Computed values

We ran rev-vdW-DF2 on CuH adsorbed on Al-terminated θ-CuAl2(001) and found that its shortest Cu_ads–Cu_surf distance is 2.42 Å, its d(Cu_ads–Al_surf), shortest is 2.46 Å, its d(H_ads–Al_surf), shortest is 1.80 Å and its intra-adsorbate Cu–H bond length is 1.65 Å.
When CuO(hfac) adsorbed on Cu(111) (hfac: hexafluoroacetylacetonate) is calculated with rev-vdW-DF2, the shortest Cu_ads–Cu_surf distance is 2.52 Å, the d(O_ads–Cu_surf), shortest is 1.96 Å, the longest Cu-O bond length in the adsorbate is 2.15 Å, the longest O-C bond length in the adsorbate is 1.28 Å, the longest carbon-carbon bond length in the adsorbate is 1.55 Å and the longest C-F bond length in the adsorbate is 1.36 Å.